| compound | symmetry | method | net magnetization [μ_B/atom] |
|---|---|---|---|
| K₂TiTe₃ | Cmc2₁ | GGA-PBE | 0.00 |
| Ru₃Rh₂Si₅ | P4/mmm | r2SCAN meta-GGA | 0.00 |
| CsAs₄F₁₃ | I4̄ | GGA-PBE | 0.00 |
| dipotassium monoxide (K₂O) | Imma | HSE06 hybrid DFT | 0.00 |
| VO(PO4) | P4/n | r2SCAN meta-GGA | 0.00 |
| AsI₂F₃ | I4̄ | r²SCAN+D4 | 0.00 |
| Co₆RhPt | P6̄m2 | r2SCAN meta-GGA | 1.56 |
| Ba2CaMoO6 | I4/m | HSE06 hybrid DFT | 0.00 |
| iron(I) chloride (FeCl) | F4̄3m | r²SCAN+U+rVV10 | 0.00 |
| Y₃Si₂C₂ | Cmmm | GGA-PBE | 0.00 |
| Ba₂CdSb₂ | Cmc2₁ | r²SCAN+rVV10 | 0.00 |
| Pb(SCN)2 | C2/c | r²SCAN+rVV10 | 0.00 |
| Ca₂InN | Cmcm | r2SCAN meta-GGA | 0.00 |
| SrPb₂WO₆ | R3 | r²SCAN+rVV10 | 0.00 |
| Ba₄Al₅Te₁₁I | I4̄ | HSEsol | 0.00 |
| cyclooctasulfur oxide (S₈O) | Cmc2₁ | r²SCAN+D4 | 0.00 |